{"formula": "4H-SiC", "case": "C_Si–Mg_Si complex, 0 charge state in 4H, slightly distorted from Cs to C1 symmetry", "xc": "DFT-r2SCAN", "remark": "the ground state's spin is unsure", "smallest bond length r(C–C) in the defect center [Å]": 1.424, "net μ_spin [μ_B]": 2}
{"formula": "m-HfO₂", "case": "C_O–C_O complex, net charge -2, O site (CN = 4) + O site (CN = 3), symmetry C1", "xc": "DFT-r2SCAN", "C-C bond distance at the defect site [Å]": 1.554, "net μ_spin [μ_B]": 0}
{"formula": "m-ZrO₂", "case": "C_O–C_O complex, net charge +2, oxygen site of coordination number 3, defect symmetry C1", "xc": "RPBE at r2SCAN's lattice", "remark": "the structure may be metastable in r2SCAN", "C-C bond distance at the defect site [Å]": 1.259}